Calculated properties

Formula  Space group  Case  Functional  Remark  Result
ferroelectric lithium niobate  -  Mo(Li)  DD-RSH-CAM  less sure for a partly filled d or f shell; a charge may not be stable  transition level below conduction band (0/-1) 0.83 eV
3R-MoS2  R3m  interstitial W  DD-RSH-CAM  a lower state may be missing; spin-orbit coupling matters here, and is left out; less sure for a partly filled d or f shell; this method missed its lab check  transition level below conduction band (+1/0) 0.34 eV
oxygen interstitial (O_i) in low-density amorphous InGaZnO₄, density 5.24 g/cc  -  at a site where it rests at charge 0 as a peroxide ion, with O bonded to Ga at 1.93 Å, Zn at 2.25 Å, In at 2.48 Å, and O bonded to Zn at 2.11 Å, In at 2.15 Å, Zn at 2.38 Å  DFT-r2SCAN  a learned potential made the glass; not checked against measurements, and a related check on crystals missed; the RPA puts such levels lower in energy; one site in one model; includes a lasting rearrangement of the glass  transition level below conduction band (0/-2) 1.07 eV
oxygen vacancy in amorphous indium–silicon oxide (In:Si atomic ratio 5:1)  -  mean over sites  HSE06 (relaxed in HSE06)  a learned potential made the glass; not checked against measurements; the RPA puts such levels lower in energy; leaves out sites that trap nothing, so probably too deep for the whole film; some of its traps are shallow in r2SCAN, and may ionise in a larger cell  transition level below conduction band (+2/0) -0.51 eV; transition level below conduction band (+2/0, after any downhill hop at each charge) -0.70 eV; transition level below conduction band (+2/0, with both charges kept at one site) -0.35 eV
Nb atom occupying the N lattice site of a freestanding h-BN single layer  -  -  r2SCAN+rVV10+SOC  the same atoms are lower as another defect; the conduction band edge is a weakly bound state; such values missed their lab check  transition level below conduction band (+1/0) 4.00 eV; transition level below conduction band (0/-1) 1.47 eV
substitutional fluorine impurity (F_O) in amorphous In-Ga-Zn-O of composition In:Ga:Zn = 1:4:1  -  at an O site originally bonded to Ga at 1.82 Å, Ga at 2.03 Å, Ga at 2.18 Å, In at 2.34 Å  HISS  a learned potential made the glass; not checked against measurements; one site in one model  transition level below conduction band (+1/-1) 0.06 eV
N on O's site in amorphous Ga-Zn oxide (Ga:Zn = 5:1)  -  at an O site originally bonded to Ga at 1.84 Å, Ga at 1.86 Å, Ga at 2.01 Å  DFT-r2SCAN  a learned potential made the glass; not checked against measurements, and a related check on crystals missed; the RPA puts such levels lower in energy; one site in one model; may include the glass's own relaxation; includes a lasting rearrangement of the glass  transition level below conduction band (+1/-1) 1.33 eV
O interstitial in amorphous Ga-Zn-O (Ga:Zn = 2:1)  -  at a site where it rests at charge 0 as a peroxide ion, with O bonded to Ga at 1.90 Å, and O bonded to Zn at 2.05 Å, Zn at 2.08 Å, Ga at 2.19 Å  DFT-HSE06  a learned potential made the glass; not checked against measurements, and a related check on crystals missed; a single hole may be bound too weakly; one site in one model; includes a lasting rearrangement of the glass  transition level below conduction band (0/-1) 1.01 eV; transition level below conduction band (-1/-2) 1.55 eV; transition level above valence band (0/-1) 2.15 eV; transition level above valence band (-1/-2) 1.60 eV